| Compound | Case | Functional | Remark | Binding energy of occupied level 7 (counted from the highest, with levels of like energy grouped) [eV] | Binding energy of occupied level 8 (counted from the highest, with levels of like energy grouped) [eV] | Binding energy of occupied level 9 (counted from the highest, with levels of like energy grouped) [eV] | Binding energy of occupied level 10 (counted from the highest, with levels of like energy grouped) [eV] | Binding energy of occupied level 11 (counted from the highest, with levels of like energy grouped) [eV] | Binding energy of occupied level 12 (counted from the highest, with levels of like energy grouped) [eV] |
|---|---|---|---|---|---|---|---|---|---|
| gaseous Ni(C2Me2)(CO)3 | name: (2-butyne)tricarbonylnickel | G0W0@ωB97X-D3(BJ)//ωB97X-D3(BJ) | not checked against measurements | 14.7 | 14.8 | 15.2 | 15.2 | 15.7 | 15.7 |